First-principles data

With r2SCAN meta-GGA, we obtain for Sr2AuO2Cl [R-3m] a V/N of 22.2 A^3/atom.

Calculations on PtCu4Ga [P-3m1] with GGA-PBEsol yield a V/N of 12.5 A^3/atom.

Calculations on Mg6S5Se [R3] with MACE-MPA-0 (machine-learned potential) yield a V/N of 23.9 A^3/atom.

Calculations on Ti2W [I4/mmm] with r2SCAN+SOC yield a V/N of 16.5 A^3/atom.